HfSTe, two-dimensional structure
functional: PBE
remark: doubtful
work function: 4.56 eV

TaTiSi4 (P2_1/m, No. 11), (010) surface, slab thickness = 7.1 Å
functional: RPBE
work function: 4.10 eV

Cu5Pt (P-3m1, No. 164), (10-10) surface, slab thickness = 4.5 Å
functional: r2SCAN
work function: 4.71 eV

FeCo, (110) film, about 8 Å thick
functional: PBEsol
work function: 5.01 eV

NbC, (001) film, about 9 Å thick
functional: r2SCAN
work function: 3.52 eV

Z phase (CrNbN), (100) surface, slab thickness = 6.0 Å
functional: r2SCAN
work function: 3.88 eV

W2MoSiGe5 (C2), (001) surface, 6.7 Å film
functional: RPBE
work function: 4.26 eV

Ti2O3 (R-3c, No. 167), (0001) surface, slab thickness = 6.9 Å
functional: LDA
work function: 3.41 eV
experimental value: Ti2O3 (R-3c): work function 3.9 eV (single crystal, (10-12) face, UHV cleaved)

Pb3C2Ge (P3m1, No. 156), (11-20) surface, slab thickness = 6.0 Å
functional: r2SCAN
work function: 3.67 eV

VTiTe4, Sb-for-Te substitution (next to 1 Ti and 2 V) in a sheet, 1 out of 24
functional: r2SCAN
work function: 4.91 eV

CoFe4 (C2/c, No. 15), (001) surface, slab thickness = 8.8 Å
functional: revPBE
remark: doubtful
work function: 4.03 eV

Au, (111) slab, ~7 Å thick, outermost Au replaced by Pd
functional: revPBE
work function: 5.01 eV

AlBAs2 (R3m, No. 160), (11-20) surface, slab thickness = 5.6 Å
functional: PBE
work function: 4.99 eV

ordered Na0.5Li0.5Ga4 (C2/m, No. 12), (010) surface, slab thickness = 4.2 Å
functional: AM05
work function: 3.54 eV

TaMo (Cmmm), (100) surface, 9.6 Å film
functional: r2SCAN
work function: 3.84 eV

SnAgIn2 (P4/mmm, No. 123), (110) surface, slab thickness = 9.4 Å
functional: PBE
work function: 4.06 eV

AlZr3 (P6_3/mmc, No. 194), (0001) surface, slab thickness = 7.5 Å
functional: r2SCAN
work function: 3.92 eV

Ti (Fm-3m), (110) surface, 5.7 Å film
functional: WC
work function: 2.68 eV
experimental value: Ti (P63/mmc): work function 4.3 eV (approximate value)

2H-WSSe (P6_3mc, No. 186), two-dimensional structure, 4-layer-thick film
functional: r²SCAN+D3(BJ)
remark: doubtful
work function: 3.30 eV

Ta2HfC3 (Cmcm, No. 63), (001) surface, slab thickness = 6.7 Å
functional: PBEsol
work function: 3.40 eV

TiTa2C3 (Immm, No. 71), (001) surface, slab thickness = 14.0 Å
functional: PBEsol
work function: 4.12 eV

SnNbS4 (P2/m, No. 10), two-dimensional structure, layer number N = 1
functional: PBE+D3(BJ)
work function: 5.65 eV

CaBAs (C2/m), (010) surface, 3.6 Å film
functional: PBEsol
work function: 4.71 eV

NiRu3 (Pmmm, No. 47), (110) surface, slab thickness = 4.3 Å
functional: PBE
work function: 5.20 eV